Simulation summary

Compound & Case & Functional & Remark & O 1s CLS vs. mean BE inside defect-free a-SiO₂ [eV] \\
\hline
SiO₂/Si₀.₅Ge₀.₅(001) system with the in-plane lattice parameter fixed to that of Si & O atom (bonded to 2 Si at 1.61 Å with an angle of 148°; 3.3 Å from the defect's centre; 0.8 Å into the amorphous SiO2 from the interface) at a Si dangling bond (backed by two Si and one Ge, a model of the Pb1 centre) (charge 0; spin moment 1 μB; 1.0 Å into the Si0.5Ge0.5 from the interface) in a stack & r2SCAN ΔSCF on HSE06 geometries & atoms' shifts narrowly missed their lab check; one small model of the interface; the alloy is an ordered stand-in; the mean of any spin-split line & -0.71 \\